Crystal & Space group & System & Method & Result & experiment \\
\hline
Sc₂AlInTe₆ & Cm & - & rev-vdW-DF2 & density 5.463 g/cm³; mean distance to the nearest neighbour 2.821 Å; lattice constant b 4.083 Å; lattice constant c 7.392 Å; mean distance from the Te site to its first shell of neighbours 2.941 Å & - \\
Ta₂O₅ & C2/m & at 6 GPa & HSE & density 8.049 g/cm³; mean distance to the nearest neighbour 1.905 Å; shortest distance from Ta to its first shell of neighbours 1.885 Å; longest distance from Ta to its first shell of neighbours 2.047 Å; change in volume -27.82 % & Ta2O5 (phase not stated) at ambient pressure: density = 8.2 g/cm³ (given as specific gravity) \\
ScSb₃S₂Se₂Te₂ & Cm & - & r²SCAN+D3(BJ) & density 5.261 g/cm³; mean distance to the nearest neighbour 2.678 Å; lattice constant a 19.78 Å; lattice constant b 3.985 Å; lattice constant c 7.136 Å; β of the conventional cell 95.05 ° & - \\
C₁₄H₁₀P₄ & P-1 & - & r²SCAN+D3(BJ) & density 1.517 g/cm³; mean distance to the nearest neighbour 1.222 Å; lattice constant a 7.011 Å; lattice constant b 7.253 Å; lattice constant c 7.310 Å; mean distance from the P site to its 2 nearest neighbours 1.916 Å & - \\
PdZn₈ & I4/mmm & - & r²SCAN & density 8.322 g/cm³; mean distance to the nearest neighbour 2.681 Å; lattice constant a 8.165 Å; lattice constant c 3.768 Å; mean distance from the Zn site to its 12 nearest neighbours 2.702 Å & - \\
HfPdCoGa & F-43m & - & r²SCAN & density 11.31 g/cm³; mean distance to the nearest neighbour 2.702 Å; lattice constant a 6.239 Å; mean distance from the Co site to its 8 nearest neighbours 2.702 Å & - \\
Mn₄Co₈SnPb₃ & Pm-3m & [001] axis strained uniaxially by -0.8% & GGA-PBEsol & density 11.14 g/cm³; mean distance to the nearest neighbour 2.569 Å; shortest distance from Co to its first shell of neighbours 2.550 Å; longest distance from Co to its first shell of neighbours 3.043 Å; mean transverse strain 0.305 % & - \\
Ti₄CoO₈ & C2/m & - & GGA-PBEsol & density 4.522 g/cm³; mean distance to the nearest neighbour 1.945 Å; lattice constant a 9.276 Å; lattice constant b 5.886 Å; lattice constant c 6.841 Å; β of the conventional cell 131.9 ° & - \\